DFT results

At the r2SCAN + SOC level, valence-band holes in SrAg2GeSe4 in I222, no. 23 (remark: The undoped crystal's own electrons and holes change the coefficient by 10 μV/K or more up to 10¹⁹ per cm³ at 600 K and up to 10¹⁹ at 900 K, and the second set's often at heavier doping and lower temperature too. Those values hang on the gap, and on giving electrons and holes the same relaxation time. r2SCAN usually makes a gap too narrow. HSE06 gives these bands a gap of 0.73 eV) shows a S (600 K, doping 1e+18 cm⁻³) of 100 μV/K, a S (600 K, doping 1e+19 cm⁻³) of 249 μV/K and a S (600 K, doping 1e+20 cm⁻³) of 105 μV/K. According to r²SCAN, Pd5Se8 in F-43m, no. 216 has a volume per atom of 22.2 Å3/atom. At the r2SCAN+rVV10 level, Ba2SnSe2S2 in P21/m, no. 11 (300 K) shows an a-axis lattice thermal conductivity of 0.67 W/(m·K), a κ_L,b of 0.62 W/(m·K) and a c-axis phonon thermal conductivity k_ph of 0.81 W/(m·K). According to r²SCAN, YBiO3 in R3c, no. 161 (300 K) has a κ_lat of 3.4 W/(m·K), a κ_lat without phonon-isotope scattering of 3.4 W/(m·K), a lattice thermal conductivity including grain-boundary scattering (100 nm grains) of 2.4 W/(m·K), a phononic thermal diffusivity of 1.5 mm²/s, a ρc_v of 2.20 MJ/(m³ K) and a heat-capacity-weighted relative anharmonic linewidth (% of phonon frequency) of 4.1. At the r²SCAN level, γ-Zn3(PO4)2 in P21/c shows a mean Zn on-site force constant of 165 N/m, a mean P on-site force constant of 1002 N/m and a mean O on-site force constant of 345 N/m. At the r²SCAN level, SrAl2GeO6 in C2/c, no. 15 (300 K) shows a cubic anharmonic force as a percentage of the harmonic force at classical thermal displacements of 15, a % of heat-carrying phonon scattering from 4ph processes of 13 and an off-diagonal contribution to lattice thermal conductivity in percent of 18. At the r²SCAN level, akimotoite (magnesium metasilicate) in R-3, no. 148 (600 K) shows a median MFP of heat-carrying phonons of 16 nm, a median v_g (heat carriers) of 5.5 km s⁻¹ and a median relaxation time τ of the heat carriers of 2.5 ps. At the r²SCAN level, Ti5Ru4Rh in P4/mmm, no. 123 shows a high-energy cut-off of the phonon spectrum of 46 meV. At the r2SCAN and r2SCAN+rVV10 level, Ba3AlS4Br in Pnma, no. 62 shows a static k value of 12.4. At the HSE06 + SOC level, Ba3Zr2S7 in I4/mmm, no. 139 shows a relaxation-time-normalized electrical conductivity of the undoped crystal at 600 K of 6.6e-05 ×10¹⁸ per Ω m s and a relaxation-time-normalized electrical conductivity of the undoped crystal at 900 K of 0.0067 ×10¹⁸ per Ω m s. According to r2SCAN+rVV10, Ba2AgBi in Fm-3m has a c_v at 298 K of 0.167 J/(g K). According to r2SCAN+U, double perovskite Ca2FeOsO6 in P21/c, no. 14 (300 K) has a κ_lat of 5.5 W/(m·K), a κ_lat without phonon-isotope scattering of 5.5 W/(m·K), a lattice thermal conductivity including grain-boundary scattering (100 nm grains) of 4.0 W/(m·K), a phononic thermal diffusivity of 1.9 mm²/s, a ρc_v of 2.87 MJ/(m³ K) and a heat-capacity-weighted relative anharmonic linewidth (% of phonon frequency) of 2.2.